Calculations on a top Hf atom (originally bonded to 4 O and 3 Cl) carrying 4 Br (the surface has 4 Cl fewer) on chlorinated (-111) facet of m-HfO2 carrying 9.2 Cl per square nanometre (A = 1.31 nm² per surface cell) with r²SCAN+rVV10 (remark: includes the strain of a crowded layer) yield a Bader partial charge on the hafnium atom of 2.37 e, a combined Bader charge of the ligands of -2.33 e, a displacement of the Hf atom toward the vacuum of 2.76 angstrom, a minimum Hf-surface bond length of 2.09 angstrom and a number of surface bonds retained by the Hf atom of 2.
Calculations on a top Hf atom (originally bonded to 6 F) carrying 2 acac (the surface has 2 F fewer) on HfF4 (100) (A = 1.52 nm² per surface cell) with r²SCAN+rVV10 (remark: a state may be metastable) yield a Bader partial charge on the hafnium atom of 2.91 e, a combined Bader charge of the ligands of -1.14 e, a displacement of the Hf atom toward the vacuum of 0.01 angstrom, a minimum Hf-surface bond length of 2.07 angstrom and a number of surface bonds retained by the Hf atom of 5.